Simulation summary

CsLiIn4Bi2 (space group P3m1) by MACE-MPA-0 (machine-learned potential) (remark: without LO-TO splitting) → highest-frequency Γ mode without LO–TO splitting 208 cm-1
Pd6AlSn (space group Amm2) by r²SCAN → calculated E_gap 0.00 eV
C12H18Cd2Cl4N6Se2 (space group P-1) by PBEsol+D3 (remark: doubtful) → conduction-band effective mass 3.00 m0
Sr2NbN3 (space group C2/c) by GGA-PBEsol → directional harmonic mean hole mass ⟨1/m_h*⟩⁻¹ 1.730 m0